When Ni2Au3CuSn6 [P-31c] (at 8 GPa) is calculated with BEEF-vdW, the density of states within about 0.4 eV of the Fermi level is 0.361 states/eV per atom.

We ran HSE06 on Al₅Cu₆Ta [Cmmm, no. 65] and found that its density of states within about 0.4 eV of the Fermi level is 0.295 states/eV per atom.